revPBE gives RhIrO4 (Cmmm) a density of states within about 0.4 eV of the Fermi level of 0.516 states/eV per atom.
r2SCAN+D3(BJ)-ATM predicts that ZrMoS4 (P-6m2) (under -1.6% of biaxial strain in the (0001) plane) has a density of states within about 0.4 eV of the Fermi level of 0.140 states/eV per atom.
DFT-LDA gives a substitutional silicon impurity at the gallium site in GaInSb₂ (No. 156) (dopant: Si, 11.1%) a density of states within about 0.4 eV of the Fermi level of 0.126 states/eV per atom.
vdW-DF-C09 predicts that lautite (AsCuS) (No. 62) has a density of states within about 0.4 eV of the Fermi level of 0.086 states/eV per atom.
DFT (PBEsol) gives PrYH6 (P4/mmm) (remark: doubtful) a density of states within about 0.4 eV of the Fermi level of 0.629 states/eV per atom and a spin polarisation near the Fermi level of 96.33 %.
DFT-LDA predicts that Cu₂Se₂Tl (No. 139) has a density of states within about 0.4 eV of the Fermi level of 0.485 states/eV per atom.
r2SCAN+D3(BJ) predicts that α-AgF2 (Pbca) has a density of states within about 0.4 eV of the Fermi level of 0.515 states/eV per atom.
AM05 predicts that Nb2WMo (P2/m) has a density of states within about 0.4 eV of the Fermi level of 0.689 states/eV per atom.
DFT (PBE) predicts that neutral antisite nitrogen on the carbon sublattice in CN₃Zr₄ (No. 166) (32-site supercell) has a density of states within about 0.4 eV of the Fermi level of 0.290 states/eV per atom.
DFT-LDA gives TaMoS4 (P-6m2) (under -1.2% of biaxial strain in the (0001) plane) (remark: doubtful) a density of states within about 0.4 eV of the Fermi level of 0.329 states/eV per atom.
WC predicts that neutral antisite silicon on the platinum sublattice in Pd₅PtSi₃ (No. 38) (36-site supercell) has a density of states within about 0.4 eV of the Fermi level of 0.231 states/eV per atom.
WC gives LiCuBi2O6 (R32) a density of states within about 0.4 eV of the Fermi level of 0.335 states/eV per atom and an energy of mixing from LiBiO3 and CuBiO3 in the R-3c structure of -4.368 meV/atom.
DFT (PBEsol) predicts that Ge₇Si₂Sn (No. 8) has a density of states within about 0.4 eV of the Fermi level of 0.065 states/eV per atom.
PBE+D3(BJ) predicts that MoSe₄Ta (No. 187) has a density of states within about 0.4 eV of the Fermi level of 0.368 states/eV per atom.
AM05 gives a neutral yttrium vacancy defect in AuCu3-type In₃Y (No. 221) (32-site supercell) (remark: doubtful) a density of states within about 0.4 eV of the Fermi level of 0.448 states/eV per atom.
BLYP gives Ti4Ge2Ni3Si3 (C2) a density of states within about 0.4 eV of the Fermi level of 0.776 states/eV per atom.
revTPSS predicts that PbSi3 (R3m) has a density of states within about 0.4 eV of the Fermi level of 0.136 states/eV per atom.
vdW-DF-cx gives PdPtSi (No. 119) a density of states within about 0.4 eV of the Fermi level of 0.397 states/eV per atom.
optB88-vdW predicts that a substitutional tin impurity at the indium site in Al₃AsInN₃ (No. 156) (biaxially strained by +3% in the ordered crystal's own (0001) plane, 1 out of 4) has a density of states within about 0.4 eV of the Fermi level of 0.133 states/eV per atom.
optB88-vdW gives Mo₂Se₈TaW (No. 25) (remark: doubtful) a density of states within about 0.4 eV of the Fermi level of 0.272 states/eV per atom.
DFT (PBEsol) gives a substitutional zinc impurity at the lithium site in Hg₃Li (No. 194) (substituted fraction x = 1/6) a density of states within about 0.4 eV of the Fermi level of 0.261 states/eV per atom.
DFT (PBEsol) predicts that Be₅Zr (No. 191) has a density of states within about 0.4 eV of the Fermi level of 0.254 states/eV per atom.
DFT (PBE) predicts that a neutral hafnium vacancy defect in C₅Hf₂MoZr₂ (No. 166) (30-site supercell) has a density of states within about 0.4 eV of the Fermi level of 0.283 states/eV per atom.
MS2 predicts that AlRe₃ (No. 225) has a density of states within about 0.4 eV of the Fermi level of 0.681 states/eV per atom.